Simulation summary

otherwise clean GaP(110), reaction AsH2C(CH3)3(g) + CH3* → AsHC(CH3)3* + CH4(g) (exchange with a surface group; the molecule's H atom bonds to the surface group's C atom, and the rest of the molecule stays on the surface) at a surface Ga atom, a neighbouring P bears H, 1.25 nm² cell | rev-vdW-DF2//r2SCAN+rVV10 (remark: not checked against measurements) | forward barrier from the adsorbed state 1.58 eV | TS energy relative to isolated reactants 0.66 eV | E(TS) − E(adsorbed products) 1.53 eV
diffusion of the pair of substitutional Cl and a vacancy on Si sites along the (103)[010] symmetric tilt grain boundary in C11b WSi2 | GGA-PBEsol (remark: not checked against measurements) | energy barrier to migration along [010] 2.39 eV | energy barrier to migration along [$\bar{3}$01] 2.91 eV | migration barrier along the easiest direction, referenced to bulk 1.03 eV | migration barrier in the easiest direction minus the bulk's, plus the segregation energy -0.65 eV
antipolar orthorhombic (Pbca) HfO2 with Gd on 12.5% of the cation sites and compensating vacancies on 3.12% of the O sites, clamped to the polar phase's (001) plane at 0% biaxial strain, in its own lowest orientation, one quasi-random Hf28Gd4O62 cell | r2SCAN+rVV10 | mean Bader net atomic charge on gadolinium 2.21 e | mean Bader net atomic charge on hafnium 2.72 e | mean Bader net atomic charge on oxygen -1.37 e
TMG on clean Au(111), coverage 0.86 per nm², intact | rev-vdW-DF2 (remark: the same calculation in r2SCAN+rVV10 missed its lab check; the real surface's reconstruction is left out; at best metastable, as a reacted form is lower in r2SCAN+rVV10) | adsorption energy E$_{ads}$ (negative = exothermic) -0.56 eV
TiSi in #62, freestanding [100]-oriented nanowire, 1.02 nm in diameter,, 36 atoms per repeat, as Ti18Si18 | r²SCAN (remark: not checked against measurements; magnetic here, unlike the bulk, perhaps spuriously) | formation energy per atom relative to the parent bulk crystal at 0 K 0.798 eV/atom | excess energy normalized by the nominal surface area at 0 K 2.21 J m⁻²
amorphous 10:1:1 indium-gallium-zinc oxide, In atom (bonded to 4 O and 1 H; to 5 O without the defect; 2.00 Å from the defect) at an O vacancy holding one H (charge +1; as H on metal; the missing O was bonded to 3 In and 1 Zn; nearest metals In at 2.2 Å, In at 2.3 Å, Zn at 2.7 Å, In at 2.7 Å and Zn at 3.6 Å) | LAK on r2SCAN geometries (remark: such values missed their lab check, which had only other elements; a learned potential made the glass) | quadrupole coupling constant C_Q of ¹¹⁵In 138 MHz
vacancy-compensated Be-substituted B1-AlN (dopant cation fraction 18.8%, 6.25% of N sites empty), stress-free, one quasi-random Al39Be9N45 cell | r2SCAN+rVV10 | ECN(Al) 5.5 | average bond length of Al 1.994 Å | ECN(Be) 3.3 | average bond length of Be 1.757 Å | ECN(N) 5.2 | average bond length of N 1.949 Å
InP in F-43m, Mg on In's site at the P core of the 90° Shockley partial, Burgers vector 1/6⟨112⟩, line along ⟨110⟩, glide plane (111), core structure: glide set, with the double-period reconstruction, one defect per 16.7 Å of line | r²SCAN | nearest-neighbor distance of Mg in bulk, q = -1 2.53 Å | Lowdin charge of Mg, bulk defect in charge state -1 1.43 e
the reaction cyclo[CH(SiI3)CHCHCHCH]* → (Cp)* + SiI3* on Si/Ti-terminated C54-TiSi2(131) (axes a < b < c) | harmonic transition-state theory on r2SCAN+rVV10//rev-vdW-DF2 (remark: the same calculation in rev-vdW-DF2 missed its lab check on barriers; it probably has a faster way to split) | 200 °C forward rate constant, log10(k/s⁻¹) 10.8 | 300 °C forward rate constant, log10(k/s⁻¹) 11.2 | 400 °C forward rate constant, log10(k/s⁻¹) 11.5 | log10(k$_{rev}$/s⁻¹) at 300 °C, per site at unit coverages -11.4 | log10 of the probability of reaction per surface impingement from the gas at 300 °C 0.0
InGaZnO4 in P2/m, N on O's site next to a vacancy of Zn, with its cations ordered, on the O site with 3 In + 1 Zn neighbours at a mean 2.12 Å, and after taking an electron on the O site with 2 Ga + 2 Zn neighbours at a mean 1.99 Å, net spin 0 μB at charge +3 and 1 μB at charge +2 | DD-r2SCAN (remark: it has rearranged away from the named sites; the same atoms are lower as another defect; an unsure charge correction; such barriers missed their lab check, and real ones can be far lower) | ΔE$_b$ for e⁻ capture (Marcus), initial charge state +3 0.01 eV | E$_b$,p (classical, CC diagram, q = +2 before capture) 0.08 eV | ΔE$_b$ for h⁺ capture (Marcus), initial charge state +2 0.04 eV
antipolar orthorhombic (Pbca) ZrO2 with Eu on 12.5% of the cation sites and compensating vacancies on 3.12% of the O sites, stress-free, one quasi-random Zr28Eu4O62 cell | r²SCAN (remark: not checked against measurements; a more distorted form of the stress-free polar phase is lower) | ΔE relative to the polar Pca2_1 phase -12.1 meV per formula unit
the reaction SiI3N(CH3)2* → SiI2N(CH3)2* + I* on Si-terminated ZrSi2(021) (axes c < a < b) | RPBE//rev-vdW-DF2 (remark: not checked against measurements) | reaction energy for separately adsorbed reactants and products -1.30 eV
dissociation of aqueous [As(C$_3$H$_3$O$_4$)(OH)$_2$] into H⁺ and [As(C$_3$H$_2$O$_4$)(OH)$_2$]⁻, ligand, in any protonation state: malonate | r2SCAN-D4/SMD//B3LYP-D4 with no outer waters and a literature proton hydration energy (remark: the same calculation in ωB97M-V/SMD missed its lab check; the method's mean absolute error on like measurements is 4.0 log units) | acidity constant pK_a at 25 °C 6.6
alpha-Al2O3 in R-3c, Ga on Al's site next to Zr on Al's site, charge 0, spin 1/2, about C1 symmetry, nucleus: Zr with 6 O at 2.00 to 2.19 Å, part of the defect and with the most spin | HSE (remark: hardly checked against measurements for such a metal; this charge is never the stable one; much of the isotropic part may be the PAW potential's error; the isotropic part is numerically unsure by about 3 MHz; the orbital term is left out, and may be large; the isotropic part lacks core polarization) | smallest-magnitude principal value of the ⁹¹Zr hyperfine tensor 99.1 MHz | ⁹¹Zr hyperfine interaction tensor eigenvalue of second-largest magnitude 111 MHz | A(⁹¹Zr) principal value (largest in magnitude) 188 MHz
amorphous Ga-Zn-O with Ga:Zn = 1:5, O atom (bonded to 4 Zn; 3.99 Å from the defect) at an O vacancy (charge +2; the missing O was bonded to 2 Ga and 1 Zn; nearest metals Ga at 1.9 Å, Zn at 2.2 Å, Zn at 3.3 Å, Zn at 3.5 Å and Zn at 3.5 Å) | LAK on r2SCAN geometries (remark: such values missed their lab check; a learned potential made the glass; includes a lasting rearrangement of the glass) | NQCC C_Q for ¹⁷O 2.69 MHz
V_O with added F near the a-HfO$_2$/a-Al$_2$O$_3$ interface, 5.0 Å into the amorphous Al2O3 from interface 1 | HISS (remark: one site in one model; not checked against measurements) | fluorine binding energy (positive when bound, relative to the free atom) for E$_F$ at the bottom of the conduction band of amorphous HfO$_2$ 4.72 eV